Computed values

Within MS-PBEl, a (110) slab of MgNbPt2 [No. 123] (thickness t = 4.0 Å) (remark: doubtful: it includes the strain energy of another functional's geometry) is found to have a surface energy of 2.00 J/m².

Within HISS, a (11-20) slab of Mn2ZnC [No. 166] (thickness t = 4.2 Å) (remark: doubtful: it includes the strain energy of another functional's geometry) is found to have a surface energy of 1.76 J/m².

A (10-10) slab of Sc3RhIn3Sn2 [No. 189] (thickness t = 6.3 Å) was studied in DFT-HSE06 (remark: doubtful: it includes the strain energy of another functional's geometry), where its surface energy equals 0.89 J/m².

Within DFT-PBEsol, the (11-20) surface of SrHOBr [P63mc] (8.3 Å film) is found to have a surface energy of 0.42 J/m².

Within optB88-vdW, a (010) slab of HfZr2N [No. 71] (thickness t = 10.9 Å) (remark: doubtful: it includes the strain energy of another functional's geometry) is found to have a surface energy of 1.89 J/m².

The (100) surface of Cs2ZrCl4Br2 [C2/m] (12.8 Å film) was studied in MACE-MPA-0 (machine-learned potential), where its surface energy equals 0.09 J/m².

The (11-20) surface of KCuTe [P-6m2] (15.4 Å film) was studied in HISS (remark: doubtful: it includes the strain energy of another functional's geometry), where its surface energy equals 0.36 J/m².

Within DFT-PBEsol, a (010) slab of SrTlO2Br [No. 11] (thickness t = 8.7 Å) is found to have a surface energy of 0.39 J/m².

Within SCAN+rVV10, a (010) slab of Al2PSb [No. 26] (thickness t = 14.2 Å) (remark: doubtful: it includes the strain energy of another functional's geometry) is found to have a surface energy of 0.77 J/m².

A (11-20) slab of ThCd2 [No. 191] (thickness t = 12.5 Å) was studied in DFT-HSE06 (remark: doubtful: it includes the strain energy of another functional's geometry), where its surface energy equals 0.96 J/m².

The (001) surface of SrIrSi [P213] (9.7 Å film) was studied in DFT-HSE06 (remark: doubtful: it includes the strain energy of another functional's geometry), where its surface energy equals 0.95 J/m².

A (10-10) slab of Y2RuIn3 [No. 194] (thickness t = 10.0 Å) was studied in DFT (LDA) (remark: doubtful: it includes the strain energy of another functional's geometry), where its surface energy equals 1.22 J/m².

A (100) slab of YMnPdSi2 [No. 119] (thickness t = 4.0 Å) was studied in PET-OMat-S (machine-learned potential), where its surface energy equals 1.54 J/m².

Within MACE-MPA-0 (machine-learned potential), a (001) slab of strontium nickelate (SrNiO3) [No. 62] (thickness t = 8.0 Å) (remark: doubtful) is found to have a surface energy of 1.02 J/m².

The (100) surface of Cd2ZnSeTe2 [I-4m2] (6.6 Å film) was studied in DFT-HSE06, where its surface energy equals 0.29 J/m².

Within SevenNet-l3i5 (machine-learned potential), the (10-10) surface of IrGa2 [P-62m] (18.4 Å film) is found to have a surface energy of 0.91 J/m².